First-principles data

Calculations on a neutral B vacancy (next to 3 N) in trigonal B6PN5 [P31m, #157] (36-atom supercell, elemental reference states) with DFT-PBEsol yield a defect formation energy of 3.82 eV.
Calculations on a neutral Ca vacancy in CaZn2P2 [P-1] (under +1.5% of biaxial strain in the (10-10) plane, 30-atom cell, from the pure elements) with DFT-PBEsol yield a defect formation energy of 4.31 eV.
With SevenNet-l3i5 (machine-learned potential), we obtain for a neutral Sn self-interstitial in monoclinic SnGe3Si2N8 [C2, #5] (28-atom supercell, elemental reference states) a defect formation energy of 6.19 eV.
With DFT-r2SCAN, we obtain for neutral Sn on the Se site (next to 2 Sn and 1 Zr) in a sheet of PtZrSn2S4Se4 (36-atom supercell, elemental reference states) a defect formation energy of 2.45 eV.